Simulation summary

gaseous SrI, name: strontium monoiodide by B2GP-PLYP-D3(BJ)//ωB97X-D3(BJ) (remark: not checked against measurements; the neutral has a lower form; probably a little low, as the bonds to iodine come out too short) => electron affinity (vertical) 1.12 eV
gaseous ZnI2, name: zinc diiodide by ωB97M-V//ωB97X-D3(BJ) (remark: not checked against measurements; probably a little low, as the bonds to iodine come out too short) => electron affinity (vertical) 0.36 eV, VDE (anion) 2.34 eV
gaseous CHCl2I, name: dichloroiodomethane by ωB97M-V//ωB97X-D3(BJ) (remark: not checked against measurements) => electron affinity (vertical) 0.10 eV, EA (adiabatic, anion made up of loosely associated fragments) 1.53 eV
gaseous NbI2, name: niobium diiodide by ωB97M-V//ωB97X-D3(BJ) (remark: not checked against measurements; probably a little low, as the bonds to iodine come out too short) => electron affinity (vertical) 1.79 eV, VDE (anion) 2.10 eV
gaseous Ir(CO)(NO), name: carbonyl(nitrosyl)iridium by r2SCAN-D4//ωB97X-D3(BJ) (remark: not checked against measurements) => electron affinity (vertical) 1.25 eV, VDE (anion) 1.81 eV
gaseous FeBr2(CO)2, name: dibromodicarbonyliron by B2GP-PLYP-D3(BJ)//ωB97X-D3(BJ) (remark: not checked against measurements; spin-contaminated) => electron affinity (vertical) 1.67 eV, adiabatic electron affinity 2.50 eV, VDE (anion) 3.00 eV
gaseous CF2BrI, name: bromodifluoroiodomethane by ωB97M-V//ωB97X-D3(BJ) (remark: not checked against measurements) => electron affinity (vertical) 0.31 eV, adiabatic electron affinity 1.50 eV, VDE (anion) 2.84 eV
gaseous WCl5(OH), name: pentachloro(hydroxo)tungsten by ωB97M-V//ωB97X-D3(BJ) (remark: not checked against measurements; far from the other functionals) => electron affinity (vertical) 3.92 eV, adiabatic electron affinity 4.19 eV, VDE (anion) 4.40 eV
gaseous IrO2(OH), name: hydroxodioxoiridium by B2GP-PLYP-D3(BJ)//ωB97X-D3(BJ) (remark: not checked against measurements) => electron affinity (vertical) 1.42 eV, adiabatic electron affinity 1.97 eV, VDE (anion) 2.95 eV
gaseous AsI3, name: arsenic triiodide by r2SCAN-D4//ωB97X-D3(BJ) (remark: not checked against measurements; probably a little low, as the bonds to iodine come out too short) => electron affinity (vertical) 1.36 eV, VDE (anion) 3.19 eV
gaseous V(SH)3, name: tris(sulfanyl)vanadium by ωB97M-V//ωB97X-D3(BJ) (remark: not checked against measurements) => electron affinity (vertical) 2.07 eV, adiabatic electron affinity 2.60 eV, VDE (anion) 2.92 eV
gaseous GeMe2I, name: iododimethylgermanium by ωB97M-V//ωB97X-D3(BJ) (remark: not checked against measurements; probably a little low, as the bonds to iodine come out too short) => electron affinity (vertical) 1.37 eV, VDE (anion) 2.78 eV
gaseous Zr(NH2)2, name: diamidozirconium by B2GP-PLYP-D3(BJ)//ωB97X-D3(BJ) (remark: not checked against measurements; a ground state's spin is unsure; spin-contaminated) => electron affinity (vertical) 0.37 eV, adiabatic electron affinity 0.51 eV
gaseous IrS3, name: iridium trisulfide by ωB97M-V//ωB97X-D3(BJ) (remark: not checked against measurements; spin-contaminated) => electron affinity (vertical) 3.26 eV, adiabatic electron affinity 3.33 eV, VDE (anion) 3.41 eV
gaseous ReI, name: rhenium monoiodide by PBE0-D3(BJ)//ωB97X-D3(BJ) (remark: not checked against measurements; a ground state's spin is unsure; probably a little low, as the bonds to iodine come out too short) => electron affinity (vertical) 1.69 eV
gaseous BCl2(NH3), name: amminedichloroboron by ωB97M-V//ωB97X-D3(BJ) (remark: not checked against measurements; spin-contaminated) => electron affinity (vertical) 0.07 eV